r2SCAN+rVV10 run on freestanding (0001)-oriented film of wurtzite ZnO (P63mc, 7 cation layers thick), 2×2 cell, with 2 × (OH⁻ added on the positive face and H⁺ added on the negative face), doped with 2 N for O and 1 O vacancy per 36 Å² cell, dopants in the outermost cation layer at the polarization's negative face (remark: not checked against measurements) finished: mean doping-induced bond-vector change in cation layer 7 from the positive polar face = 0.81 Å